Calculated properties

r2SCAN gives LaMoO4 (C2/c) a modulus of elasticity in shear of 52 GPa and a Young's modulus of 137 GPa.

r2SCANh gives ZnAl2O4 spinel an E_f of -2.9 eV/atom. Measurements on it find a formation enthalpy of -2071 kJ/mol, or -3.0668 eV/atom (298 K).

DD-r2SCANH with spin-orbit coupling gives KTl(CN)4 (I4_1/a) a computed electronic band gap of 9.6 eV.

r2SCAN predicts that BaSb2Se4 (P2_1/c) has a magnetic moment per atom of 0.0 μ_B/atom.

r2SCAN gives Y3Co8Sn4 (P63mc) an incompressibility of 111 GPa.

r2SCAN gives PbInO2 (R-3m) an incompressibility of 116 GPa.

HSE06 gives Mn16PtCr7O32 (P-1) (remark: the magnetic order is undecided) a maximum magnetic moment on an individual atom of 4.04 Bohr magnetons, a magnetisation μ0M of 0.08 T and a ferromagnetic stabilization energy relative to the lowest competing magnetic order of -43 meV per magnetic atom.

HSE06 gives SiSe (C2/m) a computed min. direct gap of 0.66 eV and a computed band gap including spin-orbit coupling of 0.31 eV.